DFT results

## reaction Al(CH3CH(CH2)CH3)(dmap)* → Al(CH3CH(CH2)CH3)* + dmap* on Al-terminated Ni2Al3(10-11), dmap: 1-dimethylamino-2-propoxide
rev-vdW-DF2 results
remark: this method missed its lab check; DFT didn't follow the whole path
activation barrier from the adsorbed reactant: 0.86 eV

## SiHCH₃* dissociation to CH₃* and SiH* on the mixed Ni/Si termination of NiSi(010) (b < a < c setting)
rev-vdW-DF2 results
remark: this method missed its lab check
activation barrier from the adsorbed reactant: 0.86 eV

## CH₃CH(CH₃)OH* dissociation to CH₃CH(CH₃)O* + H* on Cl/Ru(0001) with 5.9 Cl atoms/nm², 1.02 nm² cell
rev-vdW-DF2 results
remark: this method missed its lab check on clean surfaces' barriers
activation barrier from the adsorbed reactant: 0.98 eV
energy of the transition state less that on the clean surface, both relative to the gas: 0.22 eV

## SiCl₃* → SiCl₂* + Cl* on Rh(100)
rev-vdW-DF2 results
remark: this method missed its lab check
activation barrier from the adsorbed reactant: 0.03 eV

## the reaction AlH3(N(CH3)3)* → AlH2(N(CH3)3)* + H* on Mo(110) precovered with 2.9 (CH3)3CN per nm², 1.75 nm² cell
optB88-vdW//rev-vdW-DF2 results
remark: the same calculation in rev-vdW-DF2 missed its lab check on clean surfaces' barriers; it may split as it lands
activation barrier from the adsorbed reactant: 0.21 eV

## the reaction Ir(CF3C(O)CC(CF3)O)* → Ir* + CF3C(O)CC(CF3)O* on Ir(100)
r²SCAN+rVV10//rev-vdW-DF2 results
remark: the same calculation in rev-vdW-DF2 missed its lab check
activation barrier from the adsorbed reactant: 1.08 eV

## the reaction MoH2Cp2* → MoHCp2* + H* on Si-terminated tetragonal MoSi2(112) precovered with 4.8 CH3 per nm², 1.65 nm² cell
rev-vdW-DF2 results
remark: this method missed its lab check on clean surfaces' barriers; the surface itself rearranges; the layer rearranges into a higher form than its reference, and a lower one may exist
activation barrier from the adsorbed reactant: 0.88 eV
energy of the transition state relative to the gas-phase reactant: 0.44 eV

## the reaction (Cp)* → cyclo[CCHCHCHCH]* + H* on Pt(111)
optB88-vdW//rev-vdW-DF2 results
remark: the same calculation in rev-vdW-DF2 missed its lab check
activation barrier from the adsorbed reactant: 1.45 eV

## reaction Al(iPr-amd)Cl* → AlCl* + iPr-amd* on Al/Cu-terminated η2-CuAl(001) (axes b < c < a), iPr-amd: N,N'-diisopropylacetamidinate
rev-vdW-DF2 results
remark: this method missed its lab check; DFT didn't follow the whole path
activation barrier from the adsorbed reactant: 1.43 eV

## SiH₃Cl* → SiH₃* + Cl* elementary reaction on Si-terminated PtSi ((011) facet, axes b < a < c) with an F precoverage of 5.1 per nm², 1.58 nm² cell
rev-vdW-DF2 results
remark: this method missed its lab check on clean surfaces' barriers
activation barrier from the adsorbed reactant: 1.39 eV
energy of the transition state relative to the gas-phase reactant: 1.05 eV
energy of the transition state less that on the clean surface, both relative to the gas: 0.93 eV

## AlH₃(N(CH₃)₃)(ads) → AlH₂(N(CH₃)₃)(ads) + H(ads) on RuAl(110) (Al/Ru-terminated)
RPBE//rev-vdW-DF2 results
remark: it probably has a faster way to split
activation barrier from the adsorbed reactant: 0.08 eV
energy of the transition state relative to the gas-phase reactant: -2.66 eV

## reaction Ni(EtCp)2* → Ni(cyclo[C(CHCH3)CHCHCHCH])(EtCp)* + H* on Al/Ni-terminated NiAl(110) precovered with 11.0 H per nm², 1.64 nm² cell
RPBE//rev-vdW-DF2 results
remark: the reactant is unbound in this method, so this means little
activation barrier from the adsorbed reactant: 1.43 eV

## surface reaction Al(C₂H₅)I₂* → Al(C₂H₅)I* + I* over θ-CuAl₂(101) (Al/Cu termination)
rev-vdW-DF2 results
remark: this method missed its lab check
activation barrier from the adsorbed reactant: 0.00 eV
energy of the transition state relative to the gas-phase reactant: -1.84 eV

## reaction Zr(cyclo[C(CH3)CHCCHCH])(MeCp)* → Zr(MeCp)* + cyclo[C(CH3)CHCCHCH]* on Al-terminated D023-ZrAl3(110)
rev-vdW-DF2 results
remark: this method missed its lab check; an adsorbate's ring lies on the surface, and has nearly left its metal; the saddle has no imaginary mode on a rigid slab; the barrier may be too low, as DFT didn't follow the whole path; DFT didn't follow the whole path
activation barrier from the adsorbed reactant: 1.15 eV

## reaction CoCp2* → Co(cyclo[CCHCHCHCH])(Cp)* + H* on Co/Si-terminated CoSi(100) precovered with 6.4 Cl per nm², 1.56 nm² cell
rev-vdW-DF2 results
remark: this method missed its lab check on clean surfaces' barriers; includes a transfer of charge that depends on the cell, and is probably overstated
activation barrier from the adsorbed reactant: 0.75 eV

## elementary step Ta(NH)Cl₄(ad) → TaCl₄(ad) + NH(ad) on ε-TaN(10-11) terminated by N atoms
rev-vdW-DF2 results
remark: this method missed its lab check; a bond is so stretched that an adsorbate may be little more than its pieces; the saddle has no imaginary mode on a rigid slab; the barrier may be too low, as DFT didn't follow the whole path
activation barrier from the adsorbed reactant: 0.85 eV